optB88-vdW//rev-vdW-DF2 gives the reaction Ru(Cp)* → Ru(cyclo[CCHCHCHCH])* + H* on Ru(0001) precovered with 3.9 CN per nm² (periodic surface cell of 1.02 square nanometres) (remark: the same calculation in rev-vdW-DF2 missed its lab check on clean surfaces' barriers; it binds differently on the clean surface) a transition-state destabilization relative to the clean surface, both energies referenced to the gas (positive = less stable) of -0.31 eV.
rev-vdW-DF2 gives the elementary step MoF6* → MoF5* + F* on F-covered Mo(110) with 10.7 preadsorbed F atoms per nm² (periodic surface cell of 1.12 square nanometres) (remark: this method missed its lab check on clean surfaces' barriers; the layer has a lower arrangement that the search missed; the layer rearranges into a higher form than its reference, and a lower one may exist; DFT didn't follow the whole path; the clean surface's value is doubtful) a transition-state destabilization relative to the clean surface, both energies referenced to the gas (positive = less stable) of 0.54 eV.
RPBE//rev-vdW-DF2 gives the reaction Rh(cod)(Cp)* + O* → Rh(cyclo[CCHCHCHCH])(cod)* + OH* on Rh(111) precovered with 5.1 O per nm² (1.57 nm² cell, cod: 1,5-cyclooctadiene) (remark: the barrier may be too high, as the path starts above the reactants' lowest state; a lower path, on which other bonds change too, may exist; the clean surface's cell may differ in width) a transition-state destabilization relative to the clean surface, both energies referenced to the gas (positive = less stable) of 0.65 eV.